Simulation summary

According to SevenNet-0 (machine-learned potential), the (11-20) surface of ordered AlP0.5As0.5 (space group R3m, #160) (film thickness 9.9 Å) has a surface energy of 0.70 J/m2.

According to PBEsol, the (110) surface of Ni2AuSn (space group Fm-3m, #225) (film thickness 4.3 Å) (remark: doubtful) has an electronic DOS in a window of about ±0.2 eV centered on the Fermi energy of 0.635 states/eV per atom.

According to PBE, the (010) surface of VTaO4 (space group Cmmm) (10.1 Å film) has a magnetization M of 0.33 Bohr magnetons per atom.

According to PBE, a neutral carbon vacancy (V_{C}) in a sheet of GeC (32-atom supercell) has a calculated widest band gap in the vicinity of the Fermi level of 0.544 eV and a calculated ε(lowest unoccupied) − ε(highest occupied) of 0.428 eV.

According to PBEsol, MgCdCaO3 (space group C2/m, #12) has a calculated E_gap of 1.70 eV.

At the PET-OMAD-S (machine-learned potential) level, a neutral Rh vacancy in RhAl5 (space group Amm2) (36-atom cell, Rh-rich) shows a formation energy of 2.91 eV.

At the PBE level, a neutral bromine vacancy (V_{Br}) in BeBr2 (space group P3121, #152) (27-atom supercell) shows a mean outward displacement of first-shell atoms from the defect site of 0.806 Å and a displacement d_max of the most displaced host atom of 1.638 Å.

At the r2SCAN level, the (11-20) surface of La2SSe2 (space group P-6m2, #187) (film thickness 4.6 Å) shows an electron affinity (EA) of 3.32 eV.

At the PBEsol level, Li2CuAlAs2 (space group R3m, #160) shows an E_form of -0.43 eV/atom.

At the AM05 level, a neutral nitrogen vacancy (V_{N}) (next to 1 Nb and 4 Ti) in TiNbCN (space group P-6m2, #187) (36-atom cell, chemical potentials of the pure elements) (remark: doubtful: it includes the strain energy of another functional's geometry) shows a formation energy of 3.16 eV.

At the PBEsol level, ordered Al0.5In0.5BO3 (space group R-3, #148) shows an effective mass of electrons of 0.61 m_e.

According to PBEsol, the (11-20) surface of Co3Si2 (space group P-6m2, #187) (film thickness 7.5 Å) has an electronic DOS in a window of about ±0.2 eV centered on the Fermi energy of 0.976 states/eV per atom, a spin polarization P close to the Fermi level of -33.94 % and a highest spin magnetic moment among all atomic sites of 0.772 μB.